ordered ZnSe0.2S0.8 (space group I-4m2) was studied in Boltzmann equation in r2SCAN, where its share of the lattice thermal conductivity that is tunnelling between modes at 300 K by the Boltzmann equation in r2SCAN equals 1.08 %, its ratio of the best direction's lattice thermal conductivity to the worst's at 300 K by the Boltzmann equation in r2SCAN equals 1.33, its lattice thermal conductivity in its worst direction at 300 K by the Boltzmann equation in r2SCAN equals 14.83 W/(m K), its mean width of the phonons, as a share of their frequency, at 300 K by the Boltzmann equation in r2SCAN equals 1.73 % and its mean lattice thermal conductivity in r2SCAN at 300 K equals 18.1 W/(m K).